We ran HSE06 hybrid DFT on the fluorine–calcium complex (FO–CaZr) in baddeleyite (zirconium dioxide) (charge 0, spin 1/2, on the O site with 3 Zr at a mean 2.09 Å, about C1 symmetry, nucleus: F with 2 Zr at 2.11 to 2.25 Å and 1 Ca at 2.23 Å, part of the defect, 2.95 Å from the atom with the most spin) (remark: this charge is never the stable one) and found that its net spin within the atom's Voronoi cell is 0.000 electrons.
When the vacancy–phosphorus complex (VSi–PSi) in 3C-silicon carbide (3C polytype, charge 0, spin 3/2, about Cs symmetry, nucleus: P with 4 C at 1.75 to 1.84 Å, part of the defect, 4.91 Å from the atom with the most spin) is calculated with DD-PBE0 on HSE06 geometries, the net spin within the atom's Voronoi cell is 0.010 electrons.